DFT results

CuPbS<sub>3</sub>Sc [C2/m, No. 12] by r2SCAN, of the electrons alone, at long wavelengths => refractive index 3.070, birefringence 0.272
V2O5 [Cc] by r2SCAN, of the electrons alone, at long wavelengths => refractive index 2.278, birefringence 0.436; vs experiment: V2O5 (Pmmn): refractive index = 2.42
tetragonal F<sub>4</sub>LiLu by r2SCAN, of the electrons alone, at long wavelengths => refractive index 1.510, birefringence 0.028; vs experiment: refractive index = 1.46 (single crystal, at 1000 nm, in the basal plane)
K<sub>2</sub>NbO<sub>6</sub>Ta [Cm, No. 8] by r2SCAN, of the electrons alone, at long wavelengths => refractive index 2.211, birefringence 0.054; vs experiment: KTa0.5Nb0.5O3 (alloy): refractive index = 2.275 (film, at 488 nm)
Be2Al2S5 [C2] by PBEsol, of the electrons alone => refractive index 2.318, birefringence 0.008
CuPaCl6 [R-3] by PBEsol, of the electrons alone => refractive index 2.382, birefringence 0.102
BiLiS<sub>2</sub> [Fd-3m, No. 227] by r2SCAN, of the electrons alone, at long wavelengths => refractive index 2.923, birefringence 0.000
BaNdO(BO3) [P-62m] by r2SCAN, of the electrons alone, at long wavelengths => refractive index 1.870, birefringence 0.040
Al<sub>2</sub>BeS<sub>4</sub> [I-4, No. 82] by r2SCAN, of the electrons alone => refractive index 2.169, birefringence 0.006
F<sub>6</sub>MgRa<sub>2</sub> [Fm-3m, No. 225] by r2SCAN, of the electrons alone, at long wavelengths => refractive index 1.560, birefringence 0.000
Ca<sub>3</sub>NP [R-3c, No. 167] by r2SCAN, of the electrons alone, at long wavelengths => refractive index 2.611, birefringence 0.012
K2AuAs [Cmcm] by HSE06, of the electrons alone, at long wavelengths => refractive index 2.467, birefringence 0.629